At the DFT-r2SCAN level, gold at the silver position (Au_Ag) (10-fold site) in SrAgO2 in C2/m (1 out of 6) shows a substitution energy of 0.07 eV.
According to vdW-DF2, a neutral hydrogen interstitial defect (H_i) in ScNiNO in Pmmm (32 atoms/cell) has a density of states within about 0.4 eV of the Fermi level of 0.315 states/eV per atom, a net spin moment of the cell of 0.068 μB and a largest spin moment on one atom of 1.145 μB.
At the optPBE-vdW level, a neutral hydrogen interstitial defect (H_i) in ordered TiW0.5Mo0.5S4 in Imm2 (24 atoms/cell) (remark: doubtful: the average over energy may be far from the value at the Fermi level itself, and can even change the other way) shows a density of states within about 0.4 eV of the Fermi level of 0.282 states/eV per atom.
At the BEEF-vdW level, gold at the indium position (Au_In) in Pd3In in Pm-3m (1 out of 8) shows a density of states within about 0.4 eV of the Fermi level of 0.791 states/eV per atom.
At the rev-vdW-DF2 level, ZrW2MoSe5S3 in Pm shows a density of states within about 0.4 eV of the Fermi level of 0.341 states/eV per atom and an energy of mixing from ZrW2MoS8 and ZrW2MoSe8 in the Pmm2 structure of 10.21 meV/atom.
At the DFT-PBEsol level, TaV2N in C2/m shows a volume of 12.2 Å³/atom.
According to optPBE-vdW, the (001) surface plane of Ca6Pt5Au in Immm (22.0 Å thick layer) has a work function of 3.16 eV.
At the DFT-PBEsol level, Au5In2 in C2/c shows a lattice constant a of 13.14 Å, a lattice constant b of 5.136 Å, a lattice constant c of 7.553 Å, a density of 15.89 g/cm³, a mean distance to the nearest neighbour of 2.860 Å and a β of the conventional cell of 95.18 °.
According to DFT-r2SCAN, the (010) surface plane of La3Bi2Te in Immm (9.8 Å thick layer) (remark: doubtful) has a density of states within about 0.2 eV of the Fermi level of 0.353 states/eV per atom.
According to PET-OMAD-S+D3(BJ) (machine-learned potential), the (100) surface plane of Ba3SiCl2 in Immm (4.7 Å thick layer) has a surface energy of 0.60 J/m2.
At the DFT-r2SCAN level, P substituting for Bi in Sc2Zr2BiAs in I4mm (1 in 5) shows a substitution energy of -1.74 eV.
At the DFT-PBEsol level, a neutral tin interstitial (Sn_i) in Zr5AlSn3 in P6_3/mcm (36-atom simulation cell, with respect to the elemental phases) shows a formation energy of 3.75 eV.
At the SG4 level, chlorine at the carbon position (Cl_C) in Ti3CN2 in P2_1/m (1 out of 4) (remark: doubtful: it includes the strain energy of another functional's geometry) shows a substitution energy of 1.96 eV.
According to r2SCAN+SOC, La2Au3ZnGa4 in P-4m2 has a density of states within about 0.4 eV of the Fermi level of 0.433 states/eV per atom.
At the HSEsol level, the (110) surface of Pt2Pd3Cu in P4/mmm (5.8 Å film) shows a work function of 5.33 eV.
According to SevenNet-l3i5 (machine-learned potential), Sc3RhCu2 in P-3m1 has a shear modulus (Hill average) of 31.61 GPa, a Young's modulus (Hill average) of 86.36 GPa, an elastic constant C11 of 149.2 GPa, an elastic constant C12 of 85.66 GPa, an elastic constant C13 of 87.13 GPa and an elastic constant C33 of 147.9 GPa.
At the DFT-HSE06 level, manganese at the copper position (Mn_Cu) in Cu2ZnSnSe4 in I-42m (1 out of 8) (remark: doubtful: the moment doesn't fit the electron count, so bands are partly filled on this k-mesh) shows a theoretical widest gap near the Fermi level of 0.400 eV, a theoretical gap between filled and empty levels of 0.000 eV, a net spin moment of the cell of 4.751 μB and a largest spin moment on one atom of 4.409 μB. When undoped Cu2ZnSnSe4 (I-4) is measured, the band gap is 1.0 eV (direct).
According to DFT-HSE06, the (001) surface of Ca4Mg in I4/m (10.0 Å film) (remark: doubtful: it includes the strain energy of another functional's geometry) has a surface energy of 0.54 J/m2.
At the MACE-MPA-0 (machine-learned potential) level, ZrIr5 in P2/m shows a shear modulus (Hill average) of 166.4 GPa, a Young's modulus (Hill average) of 422.0 GPa, a Poisson's ratio (Hill average) of 0.268, a longitudinal speed of sound in a polycrystal of 5.255 km/s, a transverse speed of sound in a polycrystal of 2.958 km/s and an elastic Debye temperature of 394.6 K.
According to optB86b-vdW, C substituting for O (5-fold site) in MgCu2O3 in Pmmn (16.7% C) has a density of states within about 0.4 eV of the Fermi level of 0.351 states/eV per atom.
At the HSEsol level, a two-dimensional (2D) nanosheet of Li2H6PtO6 in P-3 (N = 2 layers) shows an ionization energy of 5.58 eV.
According to r2SCAN+rVV10, sulfur at the nitrogen position (S_N) in SrTaNO2 in P4mm (1 out of 6) has a substitution energy of 0.39 eV.
At the rVV10 level, a neutral Te vacancy (site 1 of 4) in Sn4S3SeTe4 in P3m1 (36-atom cell, from the pure elements) (remark: doubtful: the cells may differ in a second way, such as a distortion that only some of them made, so their differences needn't come from the stated change) shows a formation energy of -0.85 eV.
At the DFT-r2SCAN level, a neutral sodium-site vacancy (V_Na) (site 2 of 2) in NaO in P6_3/mmc (32 atoms/cell) shows a net spin moment of the cell of 1 μB and a largest spin moment on one atom of 0.132 μB.